| formula | method | remark | common logarithm of the rate constant of the back reaction in s⁻¹ per site, at 300 °C and unit coverages |
|---|---|---|---|
| elementary step RhCl(PF₃)₂* + AlCl₂* → Rh(PF₃)₂* + AlCl₃* on Al/Rh-terminated RhAl(110) | harmonic transition-state theory on optB88-vdW//rev-vdW-DF2 | the same calculation in rev-vdW-DF2 missed its lab check on barriers | 7.1 |